Calculated properties

| Formula | Symmetry | Case | Functional | Lowest zone-center optical phonon frequency (negative if imaginary) [cm^-1] |
|---|---|---|---|---|
| Ti4CoAg3 | P4/mmm | - | PET-OMat-S (machine-learned potential) | 49.72 |
| Ti3Pt2NiSi3 | Imm2 | - | PET-OMat-S (machine-learned potential) | 104.0 |
| Cd6Ni | R-3 | - | HSE12s | 61.66 |
| C4H12Cl2CoN20 | P4nc | 8 GPa | DFT-HSE06 | 71.73 |
| Sr2CoAl | R3m | - | PET-OMat-S (machine-learned potential) | 64.50 |
| MgZn5Te6 | P3m1 | - | DFT-PBEsol | 27.56 |
| CdHg3Zn3Te7 | R3m | - | Stillinger-Weber (force field) | 17.24 |
| C6H3F3 | C2/c | at 4.5 GPa | HSE06+D3(BJ) | 49.57 |